Calculated properties

Task: estimate the DD-RSH-CAM result for the Ag_i defect in cubic lanthanum oxide (remark: a lower state may be missing; the carriers may be the host's own; less sure for a partly filled d or f shell; r2SCAN misplaces the host's 4f levels; the host's gap may be too wide; this method missed its lab check).
Answer: (+/−) charge transition level above the VBM 5.06 eV and (+/−) charge transition level below the CBM 1.16 eV

Q: What does HSE06 give for the Tc_In defect in bixbyite indium oxide [Ia-3] (on the In site with 6 O neighbours at a mean 2.18 Å, net spin 2 μB at charge +2 and 3 μB at charge +1, in a metastable form at charge +2)?
A: The (2+/+) charge transition level above the VBM is 0.89 eV and the (2+/+) charge transition level below the CBM is 1.72 eV.

Task: estimate the HISS result for the Al_i defect in wurtzite aluminum nitride (net spin 0 μB at charge +3 and 1 μB at charge +2, in a metastable form at charge +2) (remark: one charge is never the lowest (negative U); this method missed its lab check).
Answer: (3+/2+) charge transition level above the VBM 4.33 eV and (3+/2+) charge transition level below the CBM 2.29 eV

Q: What does r2SCAN give for the Au_Zn defect in zincite (zinc oxide) (in its lowest form at each charge) (remark: not checked against measurements)?
A: The (+/0) charge transition level above the VBM is 0.04 eV, the linear pressure coefficient of ε(+1/0) − E_VBM is -33 meV/GPa and the pressure derivative of the (+1/0) level depth below the conduction-band minimum is 44 meV/GPa.